First-principles data

Si₂H₆ on a-Al₂O₃ with 7.2 F per nm², molecularly adsorbed at 0.90 per nm²; rev-vdW-DF2//r²SCAN+rVV10 (remark: not checked against measurements; one small patch, and a learned potential made the glass; the surface is metastable, as it has a lower form); adsorption energy (negative if bound): -0.54 eV
Si(100)-(2×1) slab with one OH at the same end of every dimer in a row and one H at the opposite end, C atom (in C4F5; bonded to 2 C and F) of reacted hexafluorobutadiene (split into C4F5 (on Si) and F (on Si)), coverage = 0.85/nm2; r²SCAN on r²SCAN+rVV10 geometries (remark: other products may be lower); Bader charge of C (ground state): 0.79 e; Bader charge of C (with the core hole, counting its charge): -0.54 e; adsorbate's gain of Bader electrons with the core hole (which overstates the charge transfer): 0.18
gas-phase reaction GeMe3(OEt) → GeMe2(OEt) + Me; ωB97M-V//PBE0-D3(BJ); bond dissociation enthalpy at 298 K: 334.6 kJ/mol; Gibbs energy of reaction at 298 K and 1 bar: 284 kJ/mol; Gibbs energy of reaction at 500 K and 1 bar: 250 kJ/mol; Gibbs energy of reaction at 700 K and 1 bar: 215 kJ/mol
elementary step CH₂CHC* → CHCHC* + H* on the Al-terminated (110) surface of γ-TiAl; RPBE//rev-vdW-DF2; activation barrier from the adsorbed reactant: 1.01 eV
dissociative attachment process e + SbOCl₂ → O + SbCl₂⁻ in the gas phase; ωB97M-V//ωB97X-D3(BJ) (remark: not checked against measurements; a ground state's spin is unsure); thermochemical threshold energy at 0 K: 1.05 eV
splitting of the germanium–hydrogen bond of GeH(SiH₃)F–H (a cluster mimicking SiGe) by the HF₂⁻ anion in water, 1 M etchant, 3 more waters treated explicitly, associative channel; ωB97M-V/SMD//B3LYP-D4 (remark: this method missed its lab check; ωB97M-V's barriers for Ge and SiGe are far above those from measured etch rates); gas-phase electronic part of the Gibbs energy barrier at 25 °C: 16.3 kJ/mol; continuum solvation part of the Gibbs energy barrier at 25 °C: 49.5 kJ/mol; zero-point part of the Gibbs energy barrier at 25 °C: 2.2 kJ/mol; thermal enthalpy part of the Gibbs energy barrier at 25 °C: 2.1 kJ/mol; entropic (-TΔS) part of the Gibbs energy barrier at 25 °C: 46.8 kJ/mol
O₆Pb₂TiZr (space group R3m), Ni replacing Pb, Wyckoff 3a site, 9-fold coordinated by O, mean neighbour distance 2.77 Å; r²SCAN (remark: this charge state isn't settled); distance from the Ni atom to its nearest neighbour, O (charge -2): 1.90 Å; displacement of the Ni atom from the lattice site (charge -2): 1.66 Å
the gas-phase abstraction SiH2I2 + CH3 → SiHI2 + CH4; ωB97X-D3(BJ); C-H distance (new bond in the second product): 1.10 Å; C-H Mayer bond order (new bond in the second product): 1.00; Hirshfeld charge on the C in the second product: -0.17 e
the reaction CoHCl* → CoCl* + H* on Al/Co-terminated CoAl(110); optB88-vdW//rev-vdW-DF2 (remark: the same calculation in rev-vdW-DF2 missed its lab check; the program warned about an electronic state); activation barrier from the adsorbed reactant: 0.06 eV
3-layer stack of BN in Ab Ca Ac stacking, site letters run upward through the stack, cations lowercase and anions uppercase; rev-vdW-DF2 with spin-orbit coupling (remark: not checked against measurements); share of the conduction band minimum on layer 2 from the bottom: 48 %; share of the conduction band minimum on layer 3 from the bottom: 22 %
silicon–chlorine bond scission in Si(OH)₃-Cl on reaction with OH⁻ under aqueous conditions, 3 extra explicit H2O, [etchant] = 1 M, direct route, no adduct; LC-ωPBE-D3(BJ)/SMD//B3LYP-D4 (remark: this method missed its lab check; the change with temperature is unreliable); log10 of the Eyring rate per bond in s⁻¹ (80 °C, 1 mol/L of etchant): 7.2
gas-phase ion-pair formation e⁻ + Si(NMe2)(OH) → Si(OH)⁺ + NMe2⁻ + e⁻; CCSD(T)//ωB97X-D3(BJ) (remark: not checked against measurements); thermochemical threshold energy at 0 K: 10.18 eV
ZrO₂ in the tetragonal P42/nmc structure with Be replacing 3.12% of the cations, charge-balanced by vacancies on 1.56% of the O sites, polar-phase (001) in-plane lattice, ε∥ = -2%, this phase in its lowest-energy epitaxial orientation, single quasirandom Zr₃₁BeO₆₃ supercell; PBEsol (remark: the same calculation in r2SCAN+rVV10 missed its lab check); mean static permittivity (at fixed strain): 41.5; static permittivity normal to the film (at fixed strain, with its fourfold axis in the film's plane): 54.3; lowest principal static permittivity (at fixed strain): 20.9; middle principal static permittivity (at fixed strain): 47.6; highest principal static permittivity (at fixed strain): 55.9
substitutional fluorine impurity (F_O) in an amorphous oxide of In and Zn in the atomic ratio 1:1, O site originally coordinated by three Zn at 1.97, 1.98 and 2.02 Å and one In at 2.21 Å; HSE06 (remark: a learned potential made the glass; not checked against measurements; one site in one model); reaction energy of filling the O vacancy (negative if favourable) (from ½F2, charge 0 when empty and +1 when filled, Fermi level at the conduction band minimum): -5.33 eV; reaction energy of filling the O vacancy (negative if favourable) (from ½F2, charge +2 when empty and +1 when filled, Fermi level at the conduction band minimum): -4.39 eV
adsorbed layer of O atoms on Si-terminated Mo₃Si(110), periodic surface cell of 1.35 square nanometres; rev-vdW-DF2 (remark: the surface itself rearranges); work function (11.8 per nm²): 5.89 eV; mean Bader charge per adsorbate (11.8 per nm²): -1.38 e; work function (14.8 per nm²): 6.33 eV; mean Bader charge per adsorbate (14.8 per nm²): -1.36 e; work function (16.3 per nm²): 6.20 eV; mean Bader charge per adsorbate (16.3 per nm²): -1.36 e
Al₂Cu (space group I4/mcm), vacancy-assisted Ru migration, substitutional on the Al site, paired with V_Al; RPBE on r²SCAN geometries (remark: the same calculation in r2SCAN missed its lab check; an upper bound); activation energy of diffusion at a fixed vacancy concentration: 0.68 eV
a-InGaZnO₄, O atom (bonded to 3 In and 1 Zn; 3.55 Å from the defect) at interstitial H (charge -1; as H on metal; nearest metals In at 1.8 Å, In at 1.9 Å, Ga at 3.1 Å, Ga at 3.2 Å and Zn at 3.4 Å); HSE06 on r²SCAN geometries (remark: such values missed their lab check; a learned potential made the glass; usually not the lowest form at this charge; includes a lasting rearrangement of the glass); quadrupole coupling C_Q of ¹⁷O: -2.28 MHz
amorphous SiCN:H dielectric whose H atomic fraction is 39% (represented by Si₃₆N₂₂C₂₈H₅₄), reaction Si-N + CH3OH → Si-OCH3 + H-N of one molecule with one Si-N bond, a single 1.77 Å bond taken as typical, Si under attack has 1 Si–N and 3 Si–C bonds, leaving N bridges 3 Si with angles of 113° and 119° to the attacked bond; r²SCAN+rVV10 (remark: the glass is a bond-switching model); zero-point correction to the energy of the molecule beside the bond before it reacts (relative to the free gas and the empty glass): 0.05 eV; zero-point correction to the transition-state energy (relative to the free gas and the empty glass): -0.08 eV; zero-point correction to the reaction energy (from the free gas and the empty glass): 0.06 eV
gaseous [LiF]2, name: lithium fluoride dimer; ωB97X-D3(BJ); Li-Li distance: 2.228 Å; shortest Li-F distance: 1.730 Å
bare Mo(110) surface, reaction TaCl5 → TaCl4* + Cl* at a full inhibitor layer of butanethiol (bound by BuSH → C4H9S* + ½ H2; 5.9 per nm²), less one molecule per cell,, 1.54 nm² periodic slab model; r²SCAN+rVV10 (remark: not checked against measurements; the top may be a constrained point on the way into the layer); transition-state energy (relative to the separated reactants): -0.16 eV
gas-phase reaction e + ReOF₃ → ReOF₂ + F⁺ + 2e; r²SCAN-D4//ωB97X-D3(BJ) (remark: not checked against measurements); thermochemical threshold energy at 0 K: 21.87 eV
NTi (space group Fm3̄m), step along [011] on the (100) surface, 1 ML step without reconstruction, from vicinal (5 1̄ 1) (w_terrace = 7.4 Å), most stable step-edge termination at mid-range μ in PBEsol, CN_min = 3 (N), ΔN_N = +0.5 per period referenced to bulk and terraces, site average over 5-coordinate Ti, neighbour cutoff 2.53 Å; PBEsol; outward displacement from the bulk site (normal to the vicinal surface): -0.12 Å; mean change in its bond lengths from the bulk: -3.1 %; centre of its occupied d states (relative to the Fermi level): -3.70 eV
isolated slab with 8 metal-atom layers built from bulk P42/nmc ZrO₂ in the (100) orientation, indices referred to a 3.6 × 3.6 × 5.2 Å cell, in-plane lattice parameters optimized, as-cut areas used, clean surfaces; r²SCAN+rVV10 (remark: not checked against measurements; the film left that phase as it relaxed, and what it became depends on the search); excess energy per surface area (mean of both faces, relative to the crystal): 1.193 J/m²; energy relative to the bulk monoclinic (P21/c) phase: 409.2 meV per cation; magnitude of the difference between its faces' vacuum levels: 0.00 eV
an isolated pair of neutral Li and Tc atoms, lowest electronic state found, classical scattering by the repulsive part of the potential, by centre-of-mass energy; scalar-relativistic r²SCAN (remark: not checked against measurements); momentum-transfer cross section (at 100 eV): 1.92 Å²; momentum-transfer cross section (at 300 eV): 1.01 Å²; momentum-transfer cross section (at 1000 eV): 0.443 Å²; momentum-transfer cross section (at 3000 eV): 0.170 Å²
W native oxide, modeled as a-WO₃ with 4.1 OH/nm², 3-hexyne adsorbed, 1.46 nm² periodic slab model; r²SCAN+rVV10 (remark: not checked against measurements; one patch of a glass that a learned potential made); molecular adsorption energy (negative if bound): -0.91 eV
O⁻ production by DEA to gas-phase MoO(OH) with Mo(OH) as the neutral fragment; B2GP-PLYP-D3(BJ)//ωB97X-D3(BJ) (remark: not checked against measurements); thermochemical threshold energy at 0 K: 5.47 eV
TiHCpCl2 adsorbed on Al-terminated Al3Ti(110); RPBE//rev-vdW-DF2 (remark: the same calculation in rev-vdW-DF2 missed its lab check); formation energy (against Ti(s), CH4(g), HCl(g) and H2(g)): 2.62 eV
HfZrO4 (space group Pc), vacancy of Hf, polar orthorhombic phase, Hf and Zr in alternate (001) planes, charge -3, spin 1/2, about C1 symmetry, nucleus: Zr with 7 O at 2.03 to 2.31 Å, 4.14 Å from the atom with the most spin; HSE06 (remark: this charge is never the stable one; the isotropic part is numerically unsure by about 3 MHz; the isotropic part lacks core polarization); principal ⁹¹Zr hyperfine value (smallest in size): -12.5 MHz; principal ⁹¹Zr hyperfine value (middle in size): -12.7 MHz; principal ⁹¹Zr hyperfine value (largest in size): -22.4 MHz
dissociation of Rh(acac)3* into Rh(acac)2* and acac* on Rh(111) with 10.2 preadsorbed Si atoms per nm², 1.57 nm² cell, acac: acetylacetonate; optB88-vdW//rev-vdW-DF2 (remark: the same calculation in rev-vdW-DF2 missed its lab check on clean surfaces' barriers; the saddle is mainly another motion than the bond's breaking); activation barrier from the adsorbed reactant: 0.39 eV; energy of the transition state relative to the gas-phase reactant: -1.74 eV
Co substituting for Si at the coincidence interface of B20 CoSi(001) with Ta-terminated WC-type TaN(0001), one antisite atom per 1.54 nm², matched at 8:21 surface cells, rotated by 0°, TaN strained by -0.5% and -1.5%; r²SCAN (remark: not checked against measurements; an idealized interface, with no sites tried inside the TaN; the host has moments that may be an artifact; the interface was relaxed in a higher electronic state; the conductor would break within itself first); free-surface segregation energy from a substitutional site in bulk CoSi (negative if bound) (antisite atom on the CoSi fracture surface): -0.49 eV
two-atom system of uncharged Mg and Ti in free space, lowest-lying electronic state obtained; scalar-relativistic r²SCAN; energy of the next electron configuration found above the lowest (2.6 Å apart): 0.14 eV
amorphous Si₃N₄ bearing 4.3 NH₂ groups and 4.3 NH groups per square nanometer, C atom (bonded to 3 H and N; C-N 1.45 Å; one of 7 alike) of intact adsorbed Zr(NMe2)4, coverage = 0.86/nm2; r²SCAN+rVV10 (remark: one small patch, and a learned potential made the glass; the surface is metastable, as it has a lower form; partly dissociated, with a bond stretched by over 18%; a bond of the surface opens); shortest bond length C-H: 1.09 Å; longest bond length C-H: 1.10 Å; height above the adsorbate-free surface's top heavy atom: 2.0 Å